{"formula": "Rh5Ba", "sg": "P6/mmm", "xc": "r2SCAN", "volume per atom [A^3/atom]": 17.9}
{"formula": "FeMgO3", "sg": "R3", "xc": "r2SCAN", "net magnetization [μB per atom]": 0.00}
{"formula": "CrCoAg2O4", "sg": "P-3m1", "xc": "r2SCAN", "highest magnetic moment on any atom [Bohr magnetons]": 2.36, "volume magnetization μ_0M [T]": 0.00, "ferromagnetic stabilization energy relative to the lowest competing magnetic order [meV per magnetic atom]": -37}
{"formula": "NiTiP", "sg": "P63/mmc", "case": "no spin", "xc": "r2SCAN", "volume per atom [A^3/atom]": 13.1}
{"formula": "Ag7FeO2", "sg": "R-3m", "xc": "r2SCAN", "ρ_calc [g/cm3]": 9.13, "decomposition energy ΔE_d (compound minus competing phases) [meV atom⁻¹]": 19, "atomization energy per atom [eV atom⁻¹]": 3.47, "N(E_F) [per eV per atom]": 0.26}
{"formula": "YNiPd2H", "sg": "P4/mmm", "xc": "r2SCAN", "ρ_calc [g/cm3]": 9.00, "decomposition energy ΔE_d (compound minus competing phases) [meV atom⁻¹]": 170, "atomization energy per atom [eV atom⁻¹]": 4.35, "N(E_F) [per eV per atom]": 0.21}
{"formula": "FeTlS2", "sg": "Cc", "expt.": "FeTlS2 (C2/m): ordered moment 1.85 μB (for Fe, moment perpendicular to chain)", "xc": "r2SCAN", "highest magnetic moment on any atom [Bohr magnetons]": 3.35, "volume magnetization μ_0M [T]": 0.00, "ferromagnetic stabilization energy relative to the lowest competing magnetic order [meV per magnetic atom]": -551.4}
{"formula": "Bi2K3Br9", "sg": "P1", "xc": "r²SCAN+rVV10", "net magnetization [μB per atom]": 0.00}
{"formula": "AlGeSbO6", "sg": "P312", "xc": "r2SCAN", "shear modulus μ [GPa]": 123, "Young's modulus (Y) [GPa]": 309}
{"formula": "ScLiO2", "sg": "I41/amd", "xc": "r²SCAN+rVV10", "volume per atom [A^3/atom]": 10.0}
{"formula": "CeB2S", "sg": "P4/mmm", "xc": "PBE", "shear modulus μ [GPa]": 41, "Young's modulus (Y) [GPa]": 103}
{"formula": "Li8Ta8OS15", "sg": "Cm", "xc": "r2SCAN", "net magnetization [μB per atom]": 0.00}